Computed values

| Crystal | Space group | Method | Calculated lowest direct band-gap energy E_dir [eV] | experimental value |
|---|---|---|---|---|
| xenon | Fm-3m, no. 225 | PBEsol+D3(BJ) | 6.060 | Xe (solid, Fm-3m): band gap = 9.3 eV (55 K) |